First-principles data

| compound | symmetry | system | functional | remark | result |
|---|---|---|---|---|---|
| yttrium nickel fluoride (Y₂NiF₈) | C2/m | - | HSE06 | - | E_f -3.80 eV per atom |
| yttrium lutetium gallium oxide (Y₆LuGaO) | F-43m | - | vdW-DF2 | doubtful: it includes the strain energy of another functional's geometry | mixing enthalpy with respect to Fm-3m Y₆Ga₂O and Fm-3m Y₆Lu₂O 23.71 meV per atom |
| La-Ir-Pd compound La₃Ir₇Pd₂ | C2/m | - | r2SCAN+D3(BJ)+SOC | - | DOS near EF (about ±0.4 eV) 0.775 states/eV per atom |
| Ti-V-Cr-Mn compound TiVCrMn | P4mm | (110) surface, 10.2 Å slab | vdW-DF2 | doubtful: it includes the strain energy of another functional's geometry | γ_surf 2.39 J/m2 |
| lanthanum iron gallium carbide (La₂FeGaC) | P4/mmm | - | vdW-DF-C09 | - | net spin moment 0.13 Bohr magnetons per atom |
| CdO | - | (101) film, about 10 Å thick, with Zn for the outermost Cd | HISS | - | calculated energy band gap 2.85 eV |
| Hf-Zr-Co-In compound Hf₂Zr₂Co₂In₅ | P2/m | neutral vacancy on the Zr sublattice, 33-site supercell | r²SCAN | - | DOS near EF (about ±0.4 eV) 0.552 states/eV per atom |
| barium strontium sulfide (BaSr₃S₄) | Cmmm | - | vdW-DF3-opt1 | - | calculated largest gap near EF 2.269 eV; calculated energy gap between occupied and unoccupied states 2.269 eV |
| barium fluosilicate | R-3m | (11-20) surface, 7.2 Å slab | LDA | - | IP 8.84 eV |
| Sc-Rh-Ni compound Sc₃RhNi₂ | P4/mmm | (110) surface, 4.4 Å slab | HSE06 | doubtful: it includes the strain energy of another functional's geometry | γ_surf 1.39 J/m2 |
| calcium manganese oxide (Ca₂MnO₃) | Immm | - | HSE06 | - | Debye temperature ΘD from the average sound velocity 607.2 K |
| Ta-Co-In compound TaCo₂In | Fm-3m | - | GGA-PBEsol | - | E_f -0.14 eV per atom |
| Zr-Ni-Sn compound Zr₂Ni₂Sn | P4₂/mnm | - | HSEsol | - | DOS near EF (about ±0.4 eV) 0.385 states/eV per atom |
| Pd-Au-Cu-In compound PdAu₃Cu₂In₃ | P-62m | (10-10) surface, 6.6 Å slab | r2SCAN+SOC | - | WF 4.73 eV |
| Sc2Co2Zn | Immm | (100) surface, 9.8 Å film | r2SCAN+rVV10 | - | calculated energy band gap 0.00 eV |
| As1 Na1 Te2 Zr2 | R-3m | neutral native Te interstitial, vs. pure elements, 24 atoms/cell | r2SCAN+SOC | doubtful: it includes the strain energy of another functional's geometry | formation energy E_f 2.58 eV |